Computed values

| Compound | Symmetry | Case | Functional | Remark | Substitution energy [eV] |
|---|---|---|---|---|---|
| ScTiSi | P4/nmm, #129 | vanadium replacing Ti, 1/8 substitution | PBEsol | - | 0.18 |
| Nb₂Pd₉Bi | P4/mmm, #123 | Ta replacing Nb (Ta_Nb), 1/4 substitution | r2SCAN-L | doubtful: it includes the strain energy of another functional's geometry | -0.17 |
| Zr4Ru7Si6 | Im-3m | Ti substituting for Zr, 1 in 8 | PBEsol | - | 0.58 |
| ZrInTe | P4/nmm, #129 | P replacing Te (P_Te), 1/8 substitution | LDA | doubtful: it includes the strain energy of another functional's geometry | 0.42 |